Simulation summary

Within GGA-PBE, Si2GeC (space group P-4m2) (remark: doubtful: it includes the strain energy of another functional's geometry) is found to have an E_mix (ref. Ge3C and Si3C, both P-4m2) of -28.42 meV per atom.